{"compound": "F-terminated β-Ga2O3(010) (11.6 F/nm²)", "system": "ligand transfer F* + HCl → Cl* + HF, which hands Cl to a top Ga atom (originally bonded to 3 F and 2 O), 1.37 nm² cell", "method": "r2SCAN+rVV10", "remark": "the surface is metastable, as it has a lower form", "length of the new Cl-Ga bond in the product [Å]": 2.35}